BiPTa2O4Se4 in Cm; LAK (remark: doubtful: it includes the strain energy of another functional's geometry); energy of formation -1.44 eV per atom
PdCo3 in R-3m, under biaxial strain of -0.75% in the (0001) plane; PBE; lattice constant a 2.576 Å; lattice constant c 25.16 Å; density 9.759 g/cm³; mean distance to the nearest neighbour 2.494 Å; shortest distance from Pd to its first shell of neighbours 2.576 Å; longest distance from Pd to its first shell of neighbours 2.677 Å
covellite CuS; r²SCAN; density of states within about 0.4 eV of the Fermi level 0.309 states/eV per atom
GaAlAsSb in R3m, +0.8% biaxial strain in the (0001) plane; MACE-MPA-0 (machine-learned potential); energy relative to the unstrained cell 1.274 meV/atom; mean in-plane stress, positive in tension 0.955 GPa
AuCuSb in P4/nmm; PBEsol; volume 18.5 Å³ per atom
AgCuCl2 in P3m1; LDA; volume 20.2 Å³ per atom
Rb2AgI3 in P-3m1; PBEsol; elastic constant C11 17.96 GPa; elastic constant C12 21.06 GPa; elastic constant C13 15.14 GPa; elastic constant C33 29.16 GPa; elastic constant C44 10.62 GPa
BiIn3PAs3 in Amm2; SevenNet-l3i5 (machine-learned potential); energy of formation -0.07 eV per atom